First-principles data

Formula  Symmetry  System  Method  Result
Sc<sub>4</sub>C<sub>2</sub>Bi  R-3m, no. 166  -  LDA  density of states within about 0.4 eV of the Fermi level 0.637 states/eV per atom
hexagonal Ni<sub>3</sub>Sn  -  Cd substitutional on Ni, 1 in 18  LDA  density of states within about 0.4 eV of the Fermi level 0.739 states/eV per atom
La<sub>2</sub>AgCu<sub>3</sub>Al<sub>4</sub>  P-4m2, no. 115  neutral La-on-Al antisite (site 1 of 3), 30-atom cell  r2SCAN+SOC  density of states within about 0.4 eV of the Fermi level 0.573 states/eV per atom
Sr5InGa5  P-6m2  neutral Sr interstitial, 33-atom cell  PBEsol  density of states within about 0.4 eV of the Fermi level 0.503 states/eV per atom
WFe<sub>4</sub>Al  F-43m, no. 216  neutral Al-on-W antisite, 24-atom cell  WC  density of states within about 0.4 eV of the Fermi level 0.806 states/eV per atom; spin polarisation near the Fermi level -4.90 %; net spin moment of the cell 27.9 μB; largest spin moment on one atom 1.859 μB
Hf<sub>5</sub>Zn  P4/mmm, no. 123  neutral Hf interstitial, 24-atom cell  r2SCAN  density of states within about 0.4 eV of the Fermi level 1.036 states/eV per atom
CaCoGa<sub>6</sub>  P4/mmm, no. 123  -  PBEsol  density of states within about 0.4 eV of the Fermi level 0.430 states/eV per atom
Ta2Te3  -  Se substituting for Te (site 1 of 3) in a sheet, 1 in 18  HSE06  density of states within about 0.4 eV of the Fermi level 0.191 states/eV per atom
MgAu4Zn2Al  R-3m  Ge substituting for Al, 1 in 4  r2SCAN  density of states within about 0.4 eV of the Fermi level 0.250 states/eV per atom
CuMnSeTe  Cm  neutral Mn vacancy, 32-atom cell  r2SCAN  density of states within about 0.4 eV of the Fermi level 0.600 states/eV per atom; spin polarisation near the Fermi level 7.02 %; net spin moment of the cell 4.224 μB; largest spin moment on one atom 4.332 μB
LaCo<sub>4</sub>B  P6/mmm, no. 191  Ni substitutional on Co (6-fold site), 12.5% Ni  r2SCAN  density of states within about 0.4 eV of the Fermi level 0.885 states/eV per atom; spin polarisation near the Fermi level -62.97 %; net spin moment of the cell 6.491 μB; largest spin moment on one atom 1.849 μB
NbW2S3Te3  Cm  neutral S vacancy (site 2 of 3), 27-atom cell  r2SCAN  density of states within about 0.4 eV of the Fermi level 0.372 states/eV per atom
Ca<sub>2</sub>Cu<sub>3</sub>Ge  P6<sub>3</sub>/mmc, no. 194  Ga substitutional on Ge, 1 in 6  r2SCAN+D3(BJ)-ATM  density of states within about 0.4 eV of the Fermi level 0.377 states/eV per atom
Co<sub>4</sub>GaSe<sub>8</sub>  I-4m2, no. 119  -  r2SCAN  density of states within about 0.4 eV of the Fermi level 0.538 states/eV per atom
ZrNi2Al5  I4/mmm  Hf substituting for Zr, 1 in 5  MS0  density of states within about 0.4 eV of the Fermi level 0.305 states/eV per atom
Ta<sub>5</sub>W<sub>2</sub>CN<sub>6</sub>  P3m1, no. 156  Ti substitutional on W (site 2 of 2), 16.7% Ti  r2SCAN  density of states within about 0.4 eV of the Fermi level 0.244 states/eV per atom